{"formula": "dmpd adsorbed on Ru(10-11)", "case": "dmpd: 2,4-dimethylpentadienyl", "xc": "RPBE//rev-vdW-DF2", "remark": "the same calculation in rev-vdW-DF2 missed its lab check", "formation energy relative to CH4(g) and H2(g) [eV]": 6.64}